formula  symmetry  method  result
X1-holmium oxyorthosilicate  -  DFT-r2SCAN  elastic constant C44 66.9 GPa; elastic constant C55 54.9 GPa; elastic constant C66 71.0 GPa; elastic constant C15 -14.1 GPa; elastic constant C25 5.9 GPa; elastic constant C35 -18.0 GPa
Sn3La10Te3  P-62m  DFT-r2SCAN  elastic constant C11 98.2 GPa; elastic constant C12 41.3 GPa; elastic constant C13 27.9 GPa; elastic constant C33 84.0 GPa; elastic constant C44 25.6 GPa
CaSc2Te4  P2/m  r2SCAN+rVV10  elastic constant C11 85.8 GPa; elastic constant C12 21.3 GPa; elastic constant C13 26.4 GPa; elastic constant C22 82.7 GPa; elastic constant C23 21.5 GPa; elastic constant C33 57.9 GPa
AlNb2TiB8  P6/mmm  DFT-r2SCAN  elastic constant C11 628 GPa; elastic constant C12 83.0 GPa; elastic constant C13 110 GPa; elastic constant C33 426 GPa; elastic constant C44 138 GPa
Mn9Zr2Sc  C2  DFT-r2SCAN  elastic constant C44 63.1 GPa; elastic constant C55 51.3 GPa; elastic constant C66 68.6 GPa; elastic constant C15 -3.3 GPa; elastic constant C25 -2.0 GPa; elastic constant C35 1.6 GPa
In3AgBa  Cmcm  DFT-r2SCAN  elastic constant C11 64.0 GPa; elastic constant C12 43.0 GPa; elastic constant C13 29.6 GPa; elastic constant C22 70.0 GPa; elastic constant C23 36.6 GPa; elastic constant C33 67.7 GPa
PtCoMnNb  Pmmm  DFT-r2SCAN  elastic constant C44 125 GPa; elastic constant C55 98.8 GPa; elastic constant C66 132 GPa
Al4Co5Nb  P4/mmm  DFT-r2SCAN  elastic constant C11 294 GPa; elastic constant C12 86.5 GPa; elastic constant C13 113 GPa; elastic constant C33 283 GPa; elastic constant C44 148 GPa; elastic constant C66 131 GPa
tetragonal bismuth(III) oxyiodide  -  r2SCAN+rVV10  elastic constant C11 110 GPa; elastic constant C12 43.2 GPa; elastic constant C13 17.1 GPa; elastic constant C33 30.8 GPa; elastic constant C44 13.5 GPa; elastic constant C66 45.4 GPa
Ru3HfBa4O12  R-3m  DFT-r2SCAN  elastic constant C11 224 GPa; elastic constant C12 78.6 GPa; elastic constant C13 82.7 GPa; elastic constant C33 262 GPa; elastic constant C44 23.6 GPa; elastic constant C14 2.7 GPa
YbEr2S4  Pnma  DFT-r2SCAN  elastic constant C44 23.8 GPa; elastic constant C55 39.3 GPa; elastic constant C66 51.4 GPa
Pd5AgSe8  F-43m  DFT-r2SCAN  elastic constant C11 100 GPa; elastic constant C12 79.3 GPa; elastic constant C44 21.8 GPa